monoclinic Mg2Al2ZnS6 [C2/m, monoclinic]; PET-OMat-S (machine-learned potential); enthalpy of formation: -1.07 eV per atom
monoclinic ordered Ta0.5Nb1.5PtSi2 [Cm, monoclinic]; HSE; volume: 15.1 Å3/atom
YCo2Si2 [I4/mmm], at 20 GPa; OFR2; theoretical E_g: 0.00 eV
orthorhombic TiMoGe4 [F222, orthorhombic]; LDA; density of electronic states g(E) within roughly 0.2 eV on either side of the Fermi level: 0.478 states/eV per atom
monoclinic LiY2RuO6 [P21/c, monoclinic], on the lattice of LiLa2RuO6; EV93; largest on-site spin moment: 2.034 Bohr magnetons
hexagonal PdNi5 [P-62m, hexagonal]; r²SCAN; density of electronic states g(E) within roughly 0.2 eV on either side of the Fermi level: 1.359 states/eV per atom; spin polarisation of the electronic states near the Fermi level: -80.10 %; G_H: 72.33 GPa; E_VRH: 193.8 GPa; C11: 328.8 GPa; C12: 164.4 GPa
Ag3NbS2Se2 [Cmm2]; HSE; enthalpy of formation: -0.58 eV per atom
PuNi3 [Pm-3m]; r2SCAN-L (remark: doubtful); density of electronic states g(E) within roughly 0.2 eV on either side of the Fermi level: 1.648 states/eV per atom; spin polarisation of the electronic states near the Fermi level: 92.92 %; largest on-site spin moment: 4.353 Bohr magnetons